Relaxed structures from a DFT study of MeOH adsorbed on fluorinated bixbyite In2O3(111), with 10.1 F per nm²

They can include metastable forms and reference structures, such as a clean host or a free molecule. Learned potentials proposed many of the starting structures, and made any amorphous part.

A slab (CF18H4In48O64), relaxed in r2SCAN+rVV10 with the first 40 atoms held:
135
Lattice="14.3236 0 0 -7.1618 12.4046 0 0 0 26" pbc="T T F"
O -0.072 6.263 5
O 1.769 9.211 5
O -1.705 9.331 5
O 3.417 6.011 5.369
O -3.668 6.436 5.37
O 0.243 12.359 5.369
O 10.505 0.03 5.508
O 8.788 2.981 5.468
O 1.933 3.287 5.507
O 5.347 3.3 5.468
O 7.343 6.12 5.468
O 9.039 9.083 5.508
In -0.003 8.268 5.784
In 6.966 1.944 5.857
In 9.152 5.06 5.857
In 5.36 5.396 5.857
In -1.804 5.543 5.966
In 3.259 8.071 5.965
In -1.462 11.191 5.966
In 10.611 2.016 6.104
In 3.6 2.203 6.105
In 1.517 5.307 6.093
In 7.268 8.181 6.105
In -3.327 8.433 6.094
In 1.802 11.065 6.093
In 0.326 2.225 6.333
In -5.4 11.005 6.333
In 5.066 11.575 6.333
O 1.904 0.682 6.372
O 12.775 1.308 6.37
O 6.798 10.41 6.373
O 5.116 0.781 6.595
O 11.085 4.04 6.595
O 5.277 7.579 6.595
O -0.346 4.232 6.854
O 3.665 9.989 6.854
O -3.326 10.585 6.854
O 1.596 7.308 7.069
O -1.633 7.364 7.07
O 0.03 10.133 7.069
O 7.24 2.2 7.92
O 5.422 5.05 7.943
O 8.799 5.148 7.922
O 10.552 1.81 8.21
O 3.442 2.373 8.218
O 7.463 8.177 8.235
O 1.913 4.909 8.375
O -3.928 8.285 8.356
O 1.977 11.608 8.35
O 0.31 2 8.503
O -5.61 11.143 8.486
O 5.31 11.678 8.466
In 5.354 1.289 8.751
In 12.58 1.349 8.78
In 10.51 4.034 8.758
In 5.611 7.084 8.816
In 6.863 10.195 8.827
In 2.054 0.842 8.852
In 7.155 4.076 8.955
In 0.013 4.185 8.99
In -3.588 10.29 8.975
In 3.558 10.325 8.973
In 8.733 1.152 9.097
In 8.928 6.941 9.141
In 1.769 6.983 9.118
In -2.067 7.388 9.12
In 0.252 10.48 9.14
In 3.778 4.276 9.164
O -1.945 3.403 9.548
O 5.179 9.052 9.513
O -3.238 12.326 9.491
O -0.278 6.33 9.597
O -1.59 9.476 9.567
O 6.85 0.102 9.661
O 1.817 9.046 9.735
O 10.794 5.92 9.77
O 3.801 6.459 9.768
O 5.496 3.089 9.924
O 8.917 3.23 9.941
O 7.098 5.904 9.96
O 12.749 0.931 10.882
O 1.792 0.849 10.967
O 7.181 10.469 10.954
O 3.72 10.782 11.046
O 0.147 4.047 11.142
O -3.827 10.171 11.139
O 9.078 0.819 11.162
O 3.284 4.045 11.227
O 8.822 7.544 11.197
F 1.705 6.425 11.321
O -2.022 7.471 11.51
O 0.156 10.569 11.538
F 5.837 7.451 11.575
In -1.607 2.952 11.678
In -1.716 9.493 11.736
In -3.65 12.259 11.696
In 0.094 0.034 11.83
In -0.362 6.174 11.79
In 5.34 9.513 11.764
In 7.132 0.219 11.858
In 3.767 6.418 11.932
In 1.994 9.582 11.92
O 5.2 1.01 11.998
In 4.983 3.068 12.027
F 7.083 3.584 12.031
In 10.539 6.46 11.959
In 10.904 0.184 12.077
In 9.128 2.909 12.062
In 7.423 5.967 12.055
In 8.775 9.39 12.166
F -2.149 4.963 12.367
O 9.268 4.955 12.423
In 1.677 3.71 12.535
F 5.374 5.203 12.483
F 0.298 8.167 12.528
O 3.598 8.418 12.469
O 11.028 2.211 12.63
F 0.014 2.018 12.919
F -2.208 11.005 13.039
F -5.429 11.452 12.997
F 5.547 11.647 12.969
F 6.954 9.252 13.202
F 2.39 11.297 13.225
F 7.905 1.548 13.317
F 2.872 2.237 13.311
F -4.056 8.261 13.254
F 0.324 5.113 13.474
F 2.909 5.259 13.493
F 7.358 6.558 13.932
O 5.174 3.009 14.225
H 4.292 2.73 14.512
H 6.664 4.339 14.707
C 5.702 4.032 15.104
H 5.035 4.892 15.131
H 5.828 3.597 16.095

A slab (CF18H4In48O64), relaxed in r2SCAN+rVV10 with the first 40 atoms held:
135
Lattice="14.3236 0 0 -7.1618 12.4046 0 0 0 26" pbc="T T F"
O -0.072 6.263 5
O 1.769 9.211 5
O -1.705 9.331 5
O 3.417 6.011 5.369
O -3.668 6.436 5.37
O 0.243 12.359 5.369
O 10.505 0.03 5.508
O 8.788 2.981 5.468
O 1.933 3.287 5.507
O 5.347 3.3 5.468
O 7.343 6.12 5.468
O 9.039 9.083 5.508
In -0.003 8.268 5.784
In 6.966 1.944 5.857
In 9.152 5.06 5.857
In 5.36 5.396 5.857
In -1.804 5.543 5.966
In 3.259 8.071 5.965
In -1.462 11.191 5.966
In 10.611 2.016 6.104
In 3.6 2.203 6.105
In 1.517 5.307 6.093
In 7.268 8.181 6.105
In -3.327 8.433 6.094
In 1.802 11.065 6.093
In 0.326 2.225 6.333
In -5.4 11.005 6.333
In 5.066 11.575 6.333
O 1.904 0.682 6.372
O 12.775 1.308 6.37
O 6.798 10.41 6.373
O 5.116 0.781 6.595
O 11.085 4.04 6.595
O 5.277 7.579 6.595
O -0.346 4.232 6.854
O 3.665 9.989 6.854
O -3.326 10.585 6.854
O 1.596 7.308 7.069
O -1.633 7.364 7.07
O 0.03 10.133 7.069
O 7.237 2.199 7.923
O 5.429 5.048 7.944
O 8.802 5.145 7.923
O 10.55 1.81 8.21
O 3.443 2.376 8.217
O 7.466 8.176 8.234
O 1.913 4.907 8.374
O -3.924 8.29 8.36
O 1.978 11.604 8.351
O 0.307 2.001 8.499
O -5.609 11.14 8.482
O 5.309 11.68 8.466
In 2.054 0.84 8.84
In 5.356 1.29 8.758
In 12.579 1.35 8.779
In 10.507 4.034 8.758
In 5.617 7.086 8.815
In 6.863 10.195 8.824
In 7.152 4.072 8.962
In 0.01 4.186 8.986
In -3.588 10.299 8.98
In 3.557 10.323 8.974
In 8.732 1.148 9.095
In 8.934 6.941 9.137
In 1.772 6.981 9.116
In -2.062 7.393 9.121
In 0.251 10.474 9.142
In 3.785 4.279 9.16
O -1.95 3.402 9.548
O 5.179 9.055 9.505
O -3.238 12.336 9.502
O -0.274 6.332 9.602
O -1.596 9.479 9.568
O 6.855 0.095 9.661
O 1.816 9.041 9.736
O 10.801 5.92 9.772
O 3.803 6.468 9.752
O 5.489 3.086 9.941
O 8.915 3.227 9.944
O 7.111 5.904 9.955
O 1.768 0.834 10.939
O 12.741 0.931 10.884
O 7.178 10.462 10.951
O 0.142 4.04 11.132
O -3.832 10.195 11.145
O 3.719 10.769 11.053
O 9.084 0.816 11.159
O 3.297 4.103 11.228
O 8.835 7.549 11.195
F 1.714 6.408 11.33
O -2.01 7.475 11.517
O 0.151 10.55 11.543
F 5.857 7.462 11.552
In -1.612 2.951 11.675
In -1.741 9.506 11.738
In -3.659 12.299 11.721
In 0.086 0.025 11.821
In -0.352 6.174 11.795
In 5.339 9.503 11.761
In 7.15 0.201 11.86
In 3.768 6.388 11.921
In 1.993 9.558 11.924
O 5.235 1.003 12.015
In 7.439 5.976 12.046
In 10.549 6.461 11.957
In 10.902 0.176 12.081
In 9.128 2.903 12.063
In 4.963 3.048 12.058
F 7.081 3.533 12.07
In 8.778 9.398 12.165
F -2.132 4.966 12.384
O 9.273 4.955 12.416
F 5.41 5.217 12.422
In 1.681 3.664 12.498
F 0.325 8.144 12.546
O 3.601 8.387 12.462
O 11.027 2.208 12.634
F 0.031 2.025 12.915
F -5.438 11.466 12.996
F 5.545 11.647 12.972
F 2.935 2.146 13.087
F -2.221 11.009 13.051
F -4.046 8.267 13.248
F 6.958 9.258 13.202
F 2.385 11.28 13.222
F 7.943 1.502 13.342
F 0.386 5.1 13.457
F 2.993 5.153 13.545
F 7.353 6.574 13.924
O 4.997 3.346 14.265
H 4.321 4.037 14.382
H 6.919 2.949 14.833
H 6.537 4.7 14.757
C 6.174 3.711 15.038
H 5.903 3.688 16.093

A slab (CF18H4In48O64), relaxed in r2SCAN+rVV10 with the first 40 atoms held:
135
Lattice="14.3236 0 0 -7.1618 12.4046 0 0 0 26" pbc="T T F"
O -0.072 6.263 5
O 1.769 9.211 5
O -1.705 9.331 5
O 3.417 6.011 5.369
O -3.668 6.436 5.37
O 0.243 12.359 5.369
O 10.505 0.03 5.508
O 8.788 2.981 5.468
O 1.933 3.287 5.507
O 5.347 3.3 5.468
O 7.343 6.12 5.468
O 9.039 9.083 5.508
In -0.003 8.268 5.784
In 6.966 1.944 5.857
In 9.152 5.06 5.857
In 5.36 5.396 5.857
In -1.804 5.543 5.966
In 3.259 8.071 5.965
In -1.462 11.191 5.966
In 10.611 2.016 6.104
In 3.6 2.203 6.105
In 1.517 5.307 6.093
In 7.268 8.181 6.105
In -3.327 8.433 6.094
In 1.802 11.065 6.093
In 0.326 2.225 6.333
In -5.4 11.005 6.333
In 5.066 11.575 6.333
O 1.904 0.682 6.372
O 12.775 1.308 6.37
O 6.798 10.41 6.373
O 5.116 0.781 6.595
O 11.085 4.04 6.595
O 5.277 7.579 6.595
O -0.346 4.232 6.854
O 3.665 9.989 6.854
O -3.326 10.585 6.854
O 1.596 7.308 7.069
O -1.633 7.364 7.07
O 0.03 10.133 7.069
O 7.239 2.195 7.918
O 5.438 5.054 7.935
O 8.791 5.15 7.926
O 10.555 1.807 8.21
O 3.436 2.38 8.214
O 7.473 8.163 8.247
O 1.907 4.919 8.357
O -3.939 8.283 8.361
O 1.976 11.605 8.351
O 0.318 1.994 8.501
O -5.607 11.15 8.488
O 5.311 11.67 8.466
In 5.361 1.289 8.733
In 12.585 1.344 8.768
In 10.512 4.04 8.769
In 5.621 7.084 8.807
In 6.871 10.192 8.823
In 2.06 0.846 8.859
In 7.162 4.077 8.946
In 0.014 4.187 8.983
In -3.58 10.286 8.97
In 3.56 10.321 8.976
In 8.737 1.146 9.096
In 3.775 4.304 9.117
In 1.758 6.993 9.117
In -2.096 7.367 9.13
In 0.246 10.477 9.144
In 8.94 6.927 9.194
O -1.933 3.387 9.534
O 5.194 9.046 9.532
O -3.224 12.334 9.487
O -0.289 6.327 9.591
O -1.589 9.463 9.57
O 6.849 0.107 9.673
O 3.801 6.485 9.737
O 1.819 9.055 9.73
O 10.782 5.904 9.786
O 5.474 3.097 9.891
O 8.905 3.212 9.935
O 7.082 5.89 9.99
O 12.786 0.919 10.873
O 7.186 10.471 10.948
O 1.832 0.875 10.989
O 3.732 10.777 11.049
O 0.185 4.04 11.124
O -3.833 10.188 11.115
O 9.093 0.807 11.163
O 3.29 4.175 11.195
F 1.686 6.476 11.311
O 8.837 7.516 11.26
O -2.057 7.456 11.512
O 0.156 10.564 11.534
In -1.568 2.924 11.649
F 5.804 7.371 11.646
In -1.726 9.472 11.739
In -3.613 12.251 11.685
In 0.124 0.033 11.83
In -0.383 6.177 11.777
In 5.331 9.482 11.754
In 7.144 0.211 11.866
In 4.924 3.071 11.95
In 3.77 6.381 11.919
In 1.989 9.568 11.919
O 5.222 1.042 12.045
F 7.027 3.503 12.05
In 10.921 0.172 12.088
In 9.13 2.874 12.051
In 7.402 5.907 12.085
In 10.522 6.485 12.15
In 8.752 9.407 12.143
F -2.152 4.897 12.25
O 9.238 4.9 12.404
O 3.589 8.396 12.446
In 1.695 3.754 12.543
F 0.258 8.175 12.534
O 11.055 2.201 12.624
F 5.345 5.111 12.674
F 0.103 2.044 12.925
F -2.185 11.029 13.006
F -5.427 11.465 12.998
F 5.572 11.679 12.978
F 6.917 9.262 13.188
F 2.399 11.281 13.225
F 7.935 1.51 13.338
F 3.159 2.468 13.251
F -4.035 8.484 13.26
F 0.242 5.089 13.469
F 2.808 5.34 13.487
F 7.565 6.659 13.906
H -2.909 5.226 14.338
O -3.105 6.168 14.291
H 9.354 6.184 15.252
C 10.374 6.527 15.422
H -3.934 7.609 15.478
H 10.803 6.095 16.324
